Simulation summary

r2SCAN run on Ga1 Mo1 O6 Rh1 (P42nm, no. 102) finished: mean Bader charge (Ga) = 2.05 e, mean Bader charge (Rh) = 1.52 e, mean Bader charge (Mo) = 2.85 e, mean Bader charge (O) = -1.07 e
r2SCAN run on Cr1 Na3 Sc3 Se8 (R-3m, no. 166) finished: nearest neighbours (Cr–Se) = 2.59 Å, nearest neighbours (Sc–Se) = 2.70 Å, nearest neighbours (Na–Se) = 2.96 Å